| compound | space group | system | functional | remark | result |
|---|---|---|---|---|---|
| GaCrS3 | P31c | (10-12) surface | r2SCAN+rVV10 | perhaps lowered by a distortion | surface energy per unit area 0.83 J/m2 |
| RePt$_{2}$ | P$\bar{3}$m1, trigonal | face: (0 0 1) | r2SCAN, with faces that a learned potential relaxed and DFT didn't | - | E$_{f}$ (5 nm NP, from slabs relaxed by MLIP, not DFT) 0.243 eV/atom |